1. BiGaO3 (space group P63/mmc): RPBE (remark: doubtful: it includes the strain energy of another functional's geometry) ΔE$_f$ -1.2 eV atom⁻¹
2. CaMnF$_4$ (space group I4/mcm), +1.2% biaxial strain in the (001) plane: SevenNet-l3i5 (machine-learned potential) volume per atom 14 Å^3/atom